Zn2Si (Fm-3m, No. 225), +1% equibiaxial strain in (001)
functional: r2SCAN meta-GGA
mass density: 5.259 g/cc
average nearest-neighbor distance ⟨d_NN⟩: 2.535 Å
shortest Zn–X distance (X in the first shell): 2.535 Å
longest Zn bond length in the first coordination shell: 2.535 Å
strain along the (001) plane normal: -1.224 %

greenockite (cadmium sulfide), applied [0001]–[1-100] shear of +2.25%
functional: r2SCAN meta-GGA
energy difference ΔE with respect to the unstrained lattice: 0.589 meV atom⁻¹
shear stress τ: 0.329 GPa

W2CrSe4Te2 (P3m1, No. 156), -1.2% uniaxial strain parallel to [0001]
functional: HSEsol
remark: not the ground state; doubtful
theoretical minimum direct band gap: 1.183 eV

Ge3Si11 (R3m, No. 160), +1.6% uniaxial strain parallel to [1-100]
functional: r2SCAN meta-GGA
lowest ω_opt(Γ) (< 0 if imaginary): 55.70 cm^-1

Zn2GaPN4 (I-4), +3% biaxial strain in the (001) plane
functional: PET-MAD-S 1.6 (machine-learned potential)
lowest ω_opt(Γ) (< 0 if imaginary): 173.7 cm^-1

Ga7Sb5As2 (R3m, No. 160), pressurized to 1 GPa
functional: HSE06 hybrid DFT
average volume per atom: 26.7 A^3/atom

Pb3Ge5 (Pmm2, No. 25)
functional: r2SCAN meta-GGA
remark: without LO-TO splitting
highest optical phonon frequency at Γ: 244 cm^-1

Sr2MnO2F2 (I4/mmm, No. 139)
functional: MS-B86bl
remark: not the ground state; doubtful: it includes the strain energy of another functional's geometry
ΔE_f: -2.76 eV atom⁻¹